Simulation summary

We ran r2SCAN on Nd2Co2Al in Immm (remark: 4f moments left out) and found that its magnetic moment per atom is 0.5 Bohr magnetons per atom.

We ran r2SCAN+rVV10 on B1 niobium carbide and found that its magnetic moment per atom is 0.0 Bohr magnetons per atom.